Simulation summary

* HfSnGeS4 [Pnma]: r2SCAN+rVV10 atomic volume 22.5 Å³ per atom